A surface O atom (bonded to 4 Al; 3.5 Å below the surface's top heavy atom; O-Al 1.83 to 2.13 Å; one of 5 alike) of hydroxylated α-Al2O3(1-102) surface with 4.1 terminal and 4.1 bridging OH groups per nm² was studied in r2SCAN ΔSCF on r2SCAN+rVV10 geometries, where its O 1s XPS binding energy on the vacuum scale with single-line experimental calibration equals 535.55 eV, its O 1s BE shift from the substrate signal equals -0.27 eV, its initial-state contribution to the substrate-referenced oxygen 1s binding-energy shift equals -0.29 eV and its final-state relaxation term in BE(O 1s) − BE(substrate O 1s) equals 0.02 eV.
A surface O atom (bonded to 2 Hf, and to Hf of the adsorbate; 0.2 Å below the adsorbate-free surface's top heavy atom) beside intact adsorbed HfCl4 on fluorinated monoclinic HfO2(001) surface with 7.6 bridging F atoms per nm² (coverage 0.95 per nm²) was studied in PBEsol ΔSCF on r2SCAN+rVV10 geometries (remark: its lab check passed, but had no case like this; one of several forms of this termination; the surface is metastable, as it has a lower form), where its O 1s core-level binding energy (CLBE, from the surface's pre-adsorption vacuum level, aligned to one measured peak) equals 536.60 eV and its O 1s BE shift from the substrate signal equals 0.09 eV.